| Crystal | System | Functional | Remark | I_IR per cell (E ⊥ surface) [km/mol] |
|---|---|---|---|---|
| alpha-cristobalite SiO2 (101) surface carrying 4.9 × 10¹⁴ single silanols/cm² | band of the bend of OH bonded to Ga and Si (one mode per cell) at the reacting site after the step O-SiMe3* + GaMe3 → O-GaMe2* + SiMe4 (earlier: SiMe3(NMe2) binds at O-H and loses NMe2 as HNMe2), lateral cell size 1.6 nm² | DFT-PBEsol | not checked against measurements; the product may have lower forms | 60 |
| H-capped (001) face of silicon with 2×1 periodicity | band of the twist of GeH2 bonded to two Si (mixed with the wag of GeH2 bonded to two Si; one mode per cell) at the reacting site before the step H* + H* → H2(g) (with one atom from each of two neighbouring top atoms that aren't dimerised (SiH-H and GeH-H); each site atom also has an outer H), lateral cell size 2.4 nm² | r²SCAN+rVV10 | not checked against measurements | 0.0 |